NH3* → NH2* + H* on Ir(211) with 1.6 hfac ligands per nm² preadsorbed, 1.82 nm² cell, hfac: hexafluoroacetylacetonate by harmonic transition-state theory on optB88-vdW//rev-vdW-DF2 (remark: the same calculation in rev-vdW-DF2 missed its lab check on clean surfaces' barriers; any barrier to entering the layer is left out) => log10(s_r) at 300 °C, with s_r the reactive sticking coefficient without blocking by the layer 0.0
dissociation of adsorbed SiHCl3 into adsorbed SiCl3 and H on the Si-terminated C54-TiSi2(111) surface precovered with 8.8 CH3/nm², supercell area of 1.36 nm² by harmonic transition-state theory on r²SCAN+rVV10//rev-vdW-DF2 (remark: the same calculation in rev-vdW-DF2 missed its lab check on clean surfaces' barriers; the barrier may be too high, as the path starts above the reactants' lowest state; the surface itself rearranges; the layer rearranges into a higher form than its reference, and a lower one may exist; may include a further rebuilding of the surface; a lower path, on which other bonds change too, may exist; the barrier may be too low, as DFT didn't follow the whole path; may be too fast, as any rise to the separated fragments isn't counted) => log10(s_r) at 300 °C, with s_r the reactive sticking coefficient without blocking by the layer -15.2
step RuO4* → RuO3* + O* on Si-precovered CsCl-type RuSi(110) (Ru/Si termination, 14.4 Si nm⁻²), supercell area of 0.97 nm² by harmonic transition-state theory on optB88-vdW//rev-vdW-DF2 (remark: the same calculation in rev-vdW-DF2 missed its lab check on clean surfaces' barriers; the surface itself rearranges; the barrier may be far too high, as the top wasn't joined to the reactant; no saddle, as the path falls straight to the products; may be too fast, as any rise to the separated fragments isn't counted; further bonds break past the saddle) => log10 of the fraction of gas-phase collisions with the surface that lead to reaction at 300 °C 0.0
the reaction Ru(dmpd)2* → Ru(CH3C(CH)CHC(CH2)CH3)(dmpd)* + H* on Ru(0001) precovered with 7.5 CO per nm², 1.59 nm² cell, dmpd: 2,4-dimethylpentadienyl by harmonic transition-state theory on optB88-vdW//rev-vdW-DF2 (remark: the same calculation in rev-vdW-DF2 missed its lab check on clean surfaces' barriers; any barrier to entering the layer is left out; may be too fast, as any rise to the separated fragments isn't counted) => log10(s_r) at 300 °C, with s_r the reactive sticking coefficient without blocking by the layer -0.1
the reaction Si2Cl6* → SiCl2SiCl3* + Cl* on Si-terminated tetragonal MoSi2(112) precovered with 6.5 Cl per nm², 1.24 nm² cell by harmonic transition-state theory on optB88-vdW//rev-vdW-DF2 (remark: the same calculation in rev-vdW-DF2 missed its lab check on clean surfaces' barriers; the saddle has no imaginary mode on a rigid slab; the surface itself rearranges; the layer rearranges into a higher form than its reference, and a lower one may exist; may include a further rebuilding of the surface; the barrier may be too low, as DFT didn't follow the whole path; may be too fast, as any rise to the separated fragments isn't counted) => log10(s_r) at 300 °C, with s_r the reactive sticking coefficient without blocking by the layer -14.0
elementary step WCl6* → WCl5* + Cl* on the Si termination of tetragonal WSi2(112) at 18.5 nm⁻² W precoverage, supercell area of 1.24 nm² by harmonic transition-state theory on r²SCAN+rVV10//rev-vdW-DF2 (remark: the same calculation in rev-vdW-DF2 missed its lab check on clean surfaces' barriers; the layer is metastable; only an estimate, as no saddle converged) => log10 of the fraction of gas-phase collisions with the surface that lead to reaction at 300 °C 0.0
reaction AlH3(N(CH3)3)* → AlH3* + N(CH3)3* on Al/Sc-terminated Al3Sc(111) precovered with 3.0 (Cp) per nm², supercell area of 2.03 nm² by harmonic transition-state theory on r²SCAN+rVV10//rev-vdW-DF2 (remark: the same calculation in rev-vdW-DF2 missed its lab check on clean surfaces' barriers; may include a further rebuilding of the surface; no saddle was found on the path; may be too fast, as any rise to the separated fragments isn't counted) => log10(s_r) at 300 °C, with s_r the reactive sticking coefficient without blocking by the layer 0.0
the reaction AlH(CH3)2* → Al(CH3)2* + H* on Al-terminated γ-TiAl(110) precovered with 17.5 Al per nm², 1.37 nm² cell by harmonic transition-state theory on optB88-vdW//rev-vdW-DF2 (remark: the same calculation in rev-vdW-DF2 missed its lab check on clean surfaces' barriers) => log10 of the fraction of gas-phase collisions with the surface that lead to reaction at 300 °C 0.0
reaction Rh(cod)(Cp)* → Rh(cod)* + (Cp)* on Rh(111) precovered with 7.6 O per nm², 1.57 nm² cell, cod: 1,5-cyclooctadiene by harmonic transition-state theory on optB88-vdW//rev-vdW-DF2 (remark: the same calculation in rev-vdW-DF2 missed its lab check on clean surfaces' barriers; the layer has a lower arrangement that the search missed; the search may have missed a lower arrangement of the layer; the path may rise further; any barrier to entering the layer is left out; only an estimate, as no saddle converged; may be too fast, as any rise to the separated fragments isn't counted) => log10(s_r) at 300 °C, with s_r the reactive sticking coefficient without blocking by the layer 0.0
reaction Co(iPr-amd)2* → Co(iPr-amd)* + iPr-amd* on Co/Si-terminated CoSi(100) precovered with 5.1 Cl per nm², 1.56 nm² cell, iPr-amd: N,N'-diisopropylacetamidinate by harmonic transition-state theory on optB88-vdW//rev-vdW-DF2 (remark: the same calculation in rev-vdW-DF2 missed its lab check on clean surfaces' barriers; the surface itself rearranges; the layer rearranges into a higher form than its reference, and a lower one may exist; a lower path may have been missed; no saddle was found on the path; may be too fast, as any rise to the separated fragments isn't counted) => log10(s_r) at 300 °C, with s_r the reactive sticking coefficient without blocking by the layer -6.5
the reaction SiBr2* → SiBr* + Br* on Si-terminated NbSi2(10-12) precovered with 15.6 Si per nm², 1.53 nm² cell by harmonic transition-state theory on r²SCAN+rVV10//rev-vdW-DF2 (remark: the same calculation in rev-vdW-DF2 missed its lab check on clean surfaces' barriers; the layer has a lower arrangement that the search missed; the surface itself rearranges; the layer is metastable) => log10 of the fraction of gas-phase collisions with the surface that lead to reaction at 300 °C 0.0
reaction AlH(CH3)2* → AlH(CH3)* + CH3* on Al/Ir-terminated IrAl(110) precovered with 7.8 Cl per nm², supercell area of 1.02 nm² by harmonic transition-state theory on r²SCAN+rVV10//rev-vdW-DF2 (remark: the same calculation in rev-vdW-DF2 missed its lab check on clean surfaces' barriers; the saddle has no imaginary mode on a rigid slab; the surface itself rearranges; the layer rearranges into a higher form than its reference, and a lower one may exist; the barrier may be too low, as DFT didn't follow the whole path; any barrier to entering the layer is left out) => log10(s_r) at 300 °C, with s_r the reactive sticking coefficient without blocking by the layer 0.0